Simulation summary

Q: What does r2SCAN on r2SCAN+rVV10 geometries give for a surface Ru atom (bonded to 9 Ru, and to Mo of the adsorbate; level with the adsorbate-free surface's top heavy atom; one of 2 alike) beside the adsorbed product of the step MoO2Cl* → MoO2* + Cl* (earlier: MoO2Cl2 dissociates at its bond to Cl) on bare Ru(0001) (coverage 0.99 per nm²) (remark: the product may have lower forms)?
A: The Bader charge on Ru in the ground state is -0.20 e, the Q_Bader of Ru (final state, incl. core-hole charge) is -0.48 e and the range (max − min) of Ru 3d5/2 shifts over like atoms in the initial-state approximation is 0.06 eV.